Simulation summary

HSE predicts that CaMg5As4 [P-3m1] ((0001) in-plane biaxial strain of -1%) has a perpendicular strain ε⊥ along the (0001) normal of 0.573 %.
r²SCAN predicts that hcp Cu [P63/mmc] (+1.5% biaxial strain in the (0001) plane) has a perpendicular strain ε⊥ along the (0001) normal of -0.997 %.
r²SCAN gives La3BiSe2 [P-3m1] ((0001) in-plane biaxial strain of +1.5%) a perpendicular strain ε⊥ along the (0001) normal of -1.634 %.
r²SCAN gives Ca2PdAu3In2 [P3m1] ((0001) in-plane biaxial strain of -1%) a perpendicular strain ε⊥ along the (0001) normal of 0.962 %.
r²SCAN gives Ti2HfVN4 [R3m] ((0001) in-plane biaxial strain of -3%) a perpendicular strain ε⊥ along the (0001) normal of 2.370 %.
r²SCAN predicts that YNi4B [P6/mmm] (+0.5% biaxial strain in the (0001) plane) has a perpendicular strain ε⊥ along the (0001) normal of -0.327 %.
r²SCAN predicts that Ni3In2Se2 shandite ((0001) in-plane biaxial strain of -1%) has a perpendicular strain ε⊥ along the (0001) normal of 0.817 %.
r²SCAN gives Hf3Zr3CoBi2 [P-62m] ((0001) in-plane biaxial strain of +0.5%) a perpendicular strain ε⊥ along the (0001) normal of -0.445 %.
r²SCAN predicts that Ni2Ag2In5Bi [P3m1] ((0001) in-plane biaxial strain of +1.5%) has a perpendicular strain ε⊥ along the (0001) normal of -1.980 %.
r²SCAN predicts that La6CuAuAl6Si4 [P-62m] (+1.5% biaxial strain in the (0001) plane) has a perpendicular strain ε⊥ along the (0001) normal of -1.105 %.
HSE predicts that rhombohedral Ba2BiSbO6 ((0001) in-plane biaxial strain of +0.5%) has a perpendicular strain ε⊥ along the (0001) normal of -0.421 %.
r2SCAN+D3(BJ) gives ordered Ta0.5Nb0.5S2 [P-3m1] ((0001) in-plane biaxial strain of +2%) a perpendicular strain ε⊥ along the (0001) normal of -0.610 %.